At the r2SCAN level, RhPtAg [P2/c] (2 + 2 superlattice) shows a volume of 15.3 Å3/atom.
According to PBEsol, Au1 Ni1 Pt8 Ru2 [Pmm2] (1 + 1 superlattice) has a volume of 14.6 Å3/atom.